Formula; Symmetry; Functional; Calculated density [g/cm³]; Formation energy ΔEcp relative to the most competing phases [meV/atom]; Cohesive energy Ec [eV per atom]; Total DOS at the Fermi energy [per eV per atom]
Bi2CdSi; I-42d; r²SCAN+rVV10; 7.01; 231; 2.58; 0.01